DFT results

Crystal; Space group; System; Theory; Remark; Result
Ni2P2S3Te3; Cm; sheet, 2 layers; rev-vdW-DF2; -; cleavage energy 0.4 J/m²
In₄PAs₂Sb; Pm; neutral antisite antimony on the indium sublattice (SbIn) (next to 1 As, 1 P and 2 Sb), supercell size: 32 atoms; PBEsol; doubtful; "net spin moment of the cell 0.332 μB; largest spin moment on one atom 0.050 μB"